Computed values

Compound	Space group	Theory	Result
monoclinic C19H12CoN4O4	Cc	r2SCAN+rVV10	mean Bader basin volume V_Bader of Co 10.2 Å^3; mean Bader basin volume V_Bader of C 9.8 Å^3; mean Bader basin volume V_Bader of O 17.0 Å^3; mean Bader basin volume V_Bader of N 12.2 Å^3; mean Bader basin volume V_Bader of H 5.8 Å^3
triclinic C14H11N3O5	P-1	r2SCAN+rVV10	mean Bader basin volume V_Bader of C 10.0 Å^3; mean Bader basin volume V_Bader of H 5.9 Å^3; mean Bader basin volume V_Bader of O 16.4 Å^3; mean Bader basin volume V_Bader of N 8.4 Å^3
orthorhombic Ga1 Ir1 Pt1 Sc1	Pmmm	r2SCAN	mean Bader basin volume V_Bader of Sc 9.1 Å^3; mean Bader basin volume V_Bader of Ir 20.3 Å^3; mean Bader basin volume V_Bader of Pt 20.3 Å^3; mean Bader basin volume V_Bader of Ga 12.2 Å^3
CaRuIrAs2	I-4m2	r2SCAN	mean Bader basin volume V_Bader of Ca 14.2 Å^3; mean Bader basin volume V_Bader of Ru 18.0 Å^3; mean Bader basin volume V_Bader of Ir 21.1 Å^3; mean Bader basin volume V_Bader of As 20.3 Å^3
tetragonal Cu1 Sb2 Tb1	P4/nmm	r2SCAN	mean Bader basin volume V_Bader of Tb 17.9 Å^3; mean Bader basin volume V_Bader of Cu 14.9 Å^3; mean Bader basin volume V_Bader of Sb 29.3 Å^3
rhombohedral Ag1 O3 V1	R-3	r2SCAN	mean Bader basin volume V_Bader of Ag 16.3 Å^3; mean Bader basin volume V_Bader of V 6.5 Å^3; mean Bader basin volume V_Bader of O 12.2 Å^3
Sc3ZnGa3Ge2	P-62m	r2SCAN	mean Bader basin volume V_Bader of Sc 11.9 Å^3; mean Bader basin volume V_Bader of Zn 16.2 Å^3; mean Bader basin volume V_Bader of Ga 18.8 Å^3; mean Bader basin volume V_Bader of Ge 24.8 Å^3
L12 Fe3Pt	-	r2SCAN	mean Bader basin volume V_Bader of Fe 11.1 Å^3; mean Bader basin volume V_Bader of Pt 19.4 Å^3
orthorhombic Ce1 In4 Pt1	Cmcm	r2SCAN	mean Bader basin volume V_Bader of Ce 23.5 Å^3; mean Bader basin volume V_Bader of Pt 25.2 Å^3; mean Bader basin volume V_Bader of In 23.5 Å^3
cubic Ba1 H6 Na1 Rh1	F-43m	r2SCAN	mean Bader basin volume V_Bader of Na 10.5 Å^3; mean Bader basin volume V_Bader of Ba 26.0 Å^3; mean Bader basin volume V_Bader of Rh 17.9 Å^3; mean Bader basin volume V_Bader of H 10.5 Å^3
hexagonal Al1 As1 C2 Ta4	P-6m2	r2SCAN	mean Bader basin volume V_Bader of Ta 13.8 Å^3; mean Bader basin volume V_Bader of Al 17.5 Å^3; mean Bader basin volume V_Bader of C 11.3 Å^3; mean Bader basin volume V_Bader of As 18.9 Å^3
Ba2Fe2OSe2F2	I4/mmm	r2SCAN	mean Bader basin volume V_Bader of Ba 23.8 Å^3; mean Bader basin volume V_Bader of Fe 11.2 Å^3; mean Bader basin volume V_Bader of O 13.2 Å^3; mean Bader basin volume V_Bader of Se 29.9 Å^3; mean Bader basin volume V_Bader of F 14.5 Å^3